{"compound": "zinc-blende GaP", "space_group": "F-43m", "system": "N on P's site next to a vacancy of Ga, charge -2, spin 1/2, about C1 symmetry, nucleus: P with 4 Ga at 2.36 to 2.41 Å, 7.45 Å from the atom with the most spin", "method": "HSE06", "remark": "the isotropic part lacks core polarization", "eigenvalue of A(³¹P) closest to zero [MHz]": 17.9, "³¹P principal hyperfine coupling constant (intermediate in magnitude) [MHz]": 18.6, "³¹P A-tensor principal component of greatest magnitude [MHz]": 55.1}